Computed values

## o-HfO2 in Pca2_1, Si-on-Hf substitution adjacent to a La-on-Hf substitution (Si_Hf–La_Hf), charge 0, spin 1/2, about C1 symmetry, nucleus: Hf with 7 O at 2.05 to 2.31 Å, 2.16 Å from the atom with the most spin
DD-PBE0 on HSE06 geometries results
remark: a lower, rearranged state exists; the electron may be partly the host's own
spin density integrated over the atom's Voronoi cell: 0.003 electrons